crystal & case & theory & remark & result \\
\hline
a-La2Si2O7 & reaction Si-O + NH3 → Si-NH2 + H-O of one molecule with one Si-O bond, at one 1.63 Å bond picked for a low transition state, with the attacked Si bonded to 4 O, and the leaving O to 1 Si and 2 La at angles of 100° and 130° to the bond, at the transition state & r2SCAN+rVV10 & a learned potential made the glass; other bonds change too; the highest of 3 saddles & Si–O distance (attacked atom to leaving atom) 1.82 Å; Si–N_mol distance at the attacked Si 2.28 Å; d(N_molecule–H_transferred) 2.52 Å; distance between the leaving O and the transferred H 0.97 Å \\
amorphous Hf2Si2O5N2 & reaction Si-O + HBr → Si-Br + H-O of one molecule with one Si-O bond, at one 1.6 Å bond picked for a low transition state and for a low product, with the attacked Si bonded to 3 O and 1 N, and the leaving O to 1 Si and 1 Hf at an angle of 137° to the bond, in the product & r2SCAN+rVV10 & a learned potential made the glass; other bonds change too; the attacked bond doesn't fully break & Si–O distance (attacked atom to leaving atom) 1.82 Å; Si–Br_mol distance at the attacked Si 2.29 Å; d(Br_molecule–H_transferred) 3.68 Å; distance between the leaving O and the transferred H 0.98 Å \\
amorphous Na2Si2O5 & reaction Si-O + HF → Si-F + H-O of one molecule with one Si-O bond, at one 1.61 Å bond picked as typical, with the attacked Si bonded to 4 O, and the leaving O to 2 Si at an angle of 162° to the bond, with the molecule beside it, before it reacts & r2SCAN+rVV10 & a learned potential made the glass; other bonds change too & Si–O distance (attacked atom to leaving atom) 1.65 Å; Si–F_mol distance at the attacked Si 3.09 Å; d(F_molecule–H_transferred) 0.96 Å; distance between the leaving O and the transferred H 1.67 Å \\
amorphous SiO2 containing one OH for every six silicon atoms (simulated as Si36O75H6) & reaction Si-OH + CH3OH → Si-OCH3 + H2O of one molecule with one Si-OH bond, at one 1.61 Å bond picked as typical, with the attacked Si bonded to 4 O, and the leaving O to 1 H and 1 Si at an angle of 123° to the bond, with the molecule beside it, before it reacts & r2SCAN+rVV10 & the glass is a bond-switching model; other bonds change too & Si–O distance (attacked atom to leaving atom) 1.63 Å; Si–O_mol distance at the attacked Si 3.67 Å; d(O_molecule–H_transferred) 0.99 Å; distance between the leaving O and the transferred H 1.73 Å \\
a-Al2SiO5 & reaction Si-O + H2 → Si-H + H-O of one molecule with one Si-O bond, one Si–O site (1.57 Å) chosen for a low transition state, Si attacked and bonded to 4 O, O leaving and bonded to 1 Si and 1 Al at 121° to the bond, measured in the product & r2SCAN+rVV10 & a learned potential made the glass; the attacked bond doesn't fully break & Si–O distance (attacked atom to leaving atom) 1.82 Å; interatomic distance from the attacked Si center to the attacking H of the reacting molecule 1.55 Å; distance between the attacking H of the molecule and the transferred H 2.46 Å; distance between the leaving O and the transferred H 0.98 Å \\
a-Zn2SiO4 & reaction Si-O + NH3 → Si-NH2 + H-O of one molecule with one Si-O bond, product state of a bond of 1.64 Å taken as typical, attacked Si having 4 O neighbours, leaving O having 1 Si and 2 Zn neighbours at 121° and 125° from the bond & r2SCAN+rVV10 & a learned potential made the glass; other bonds change too & Si–O distance (attacked atom to leaving atom) 2.62 Å; Si–N_mol distance at the attacked Si 1.77 Å; d(N_molecule–H_transferred) 3.00 Å; distance between the leaving O and the transferred H 0.97 Å \\
porous organosilicate glass (SiCOH) with two methyl groups to three Si (modelled as Si27C18O45H54) & reaction Si-O + H2S → Si-SH + H-O of one molecule with one Si-O bond, at one 1.63 Å bond picked for a low product, with the attacked Si bonded to 3 O and 1 C, and the leaving O to 2 Si at an angle of 151° to the bond, at the transition state & r2SCAN+rVV10 & the glass is a bond-switching model & Si–O distance (attacked atom to leaving atom) 1.87 Å; Si–S_mol distance at the attacked Si 2.50 Å; d(S_molecule–H_transferred) 1.99 Å; distance between the leaving O and the transferred H 1.01 Å \\